First-principles data

Formula	Symmetry	System	Theory	Remark	IP [eV]
AlGa₄P₃As₂ (112̄0) surface	R3m, rhombohedral	t_film = 3.9 Å	TM	-	5.58
YFBr₂	-	neutral vacancy on the F sublattice in a sheet, 36-atom supercell	r²SCAN+rVV10	-	4.40
AlCsSe₂ (110) surface	Ama2, orthorhombic	t_film = 11.0 Å	r2SCAN meta-GGA	doubtful: the cells may differ in a second way, such as a distortion that only some of them made, so their differences needn't come from the stated change	5.28
Rb2NaRhBr6	-	(10-10) film, about 13 Å thick (on the ordered crystal's own axes)	DFT (PBEsol)	-	5.20
cadmium carbodiimide (110) surface	I4̄2d, tetragonal	t_film = 3.4 Å	DFT-LDA	-	5.76
magnesium boronitride (110) surface	P4/mmm, tetragonal	t_film = 6.5 Å	BLYP	-	3.64
tungsten(IV) selenide	-	2D sheet	HISS	-	5.69
hexagonal Gd2O2S	P-3m1	(11-20) surface, 5.7 Å film	HSE06 hybrid DFT	-	4.62
Sn4GeSSe9	Cm	sheet, 2 layers	HSE06+D3(BJ)	doubtful	6.36
Al₂FeLiO₆ (010) surface	C2/m, monoclinic	t_film = 8.4 Å	HISS	not the ground state	8.01
caesium hexachlororuthenate(IV)	Fm3̄m, cubic	(110) face, t_film = 14.3 Å	HISS	-	7.77
potassium hexahydridosilicate (112̄0) surface	P3̄m1, trigonal	t_film = 5.3 Å	DFT (PBEsol)	-	3.41